According to rev-vdW-DF2, ordered Cd0.25Mg0.25Zn0.5Te (space group Pm) (remark: doubtful: it includes the strain energy of another functional's geometry) has an enthalpy of mixing ΔH_mix from the Pm end members CdZn3Te4 and CdMg3Te4 of 11.88 meV/atom. At the r²SCAN+D3(BJ) level, a neutral sulfur interstitial (S_i) in TiMoS4 (space group P-6m2) (cell size N_atoms = 24) shows a maximum displacement of a host atom from its unrelaxed position of 1.032 Å. At the PBE+D3(BJ) level, a neutral Sn-on-Se antisite (site 3 of 3) in SnPtSSe3 (space group P3m1) (24-atom cell, from the pure elements) shows an E_form of 0.37 eV. At the DFT-HSE06 level, a neutral fluorine interstitial defect (F_i) in PbSi3O8 (space group C2) (cell size N_atoms = 24) shows a theoretical largest spacing between adjacent energy levels near the Fermi level of 3.412 eV, a theoretical highest occupied to lowest unoccupied eigenvalue gap of 2.743 eV, a total spin magnetic moment of the cell of 1 μ_B and a largest single-site spin moment (m_max) of 0.583 μ_B.